Within PBEsol ΔSCF on r²SCAN geometries, B_Ga–V_Ga in zinc blende gallium monoarsenide (F4̄3m) (charge -3, atom: As with 1 B at 2.13 Å and 2 Ga at 2.45 to 2.46 Å, 2.1 Å from the defect) (remark: such values missed their lab check; one k-point can split like atoms by about 0.3 eV) is found to have an E_B(As 3d) − E_B(As 3d, perfect crystal) of -1.11 eV.
Within r²SCAN ΔSCF, As on Si's site next to Sn on Si's site in diamond cubic Si (Fd-3m) (charge +1, atom: As with 3 Si at 2.40 Å and 1 Sn at 2.61 Å, part of the defect) (remark: such values missed their lab check; one k-point can split like atoms by about 0.3 eV) is found to have a ΔE_B(As 3d) relative to As_Si (q = +1) of -0.19 eV, an initial-state contribution to the As 3d core-level shift relative to substitutional As on the Si site in charge state +1 of -0.17 eV and a final-state contribution to the As 3d core-level shift relative to As on the Si site in charge state +1 of -0.02 eV.